Simulation summary

| compound | system | theory | mean length of its O-Zr bonds to the surface (before the kick) [Å] | net Bader charge of the kicked oxygen atom prior to recoil [e] | avg. Bader charge (bonded Zr neighbors, pre-kick) [e] |
|---|---|---|---|---|---|
| bare monoclinic ZrO2(-111) slab | recoil ejection of O from the surface, kick along the outward normal to the O atom, which has 2 O-Zr bonds to the surface and is outermost, 1.33 nm² cell at 0 K | r²SCAN | 1.98 | -1.20 | 2.62 |